cubic V$_3$W (space group Fm$\bar{3}$m), neutral vanadium-on-tungsten antisite defect, 32-atom supercell | vdW-DF-cx (remark: doubtful: the average over energy may be far from the value at the Fermi level itself, and can even change the other way) | density of states N(E) averaged over approximately E$_F$ ± 0.4 eV 1.403 states/eV per atom
thortveitite (Sc2Si2O7) (space group C2/m), C substituting for Si, 1 in 6 | DD-r2SCANH | theoretical maximum bandgap in the neighbourhood of the Fermi energy 7.718 eV | theoretical electronic gap between occupied and empty levels 7.718 eV